Computed values

With one-shot HSE06 on r²SCAN+rVV10 orbitals and geometries, we obtain for a freestanding ZrO$_2$ membrane with (001) faces and 6 cation layers, derived from the polar oIII polymorph (Pca2_1) (polar axis ∥ c, NH$_3$ coverage of 2 per 27 Å² cell on each face, face signs from as-cut P) (remark: not checked against measurements; the film left that phase as it relaxed, and what it became depends on the search) an excess energy per surface area (mean of both faces, relative to the crystal and free NH3 at 0 K) of 0.518 J/m² and an energy relative to the bulk monoclinic (P21/c) phase and free NH3 at 0 K of 206.1 meV per cation. Calculations on CH$_3$CH(CH$_3$)OH* dissociation to CH$_3$CH(CH$_2$)OH* and H* on the Ir(111) surface with 1.9 preadsorbed EtCp ligands per nm² (in-plane cell area 1.61 nm²) with harmonic transition-state theory on rev-vdW-DF2 (remark: this method missed its lab check on clean surfaces' barriers; any barrier to entering the layer is left out; may be too fast, as any rise to the separated fragments isn't counted) yield a log10 of the reaction probability per collision from the gas (300 °C, if the layer doesn't block it) of -5.2.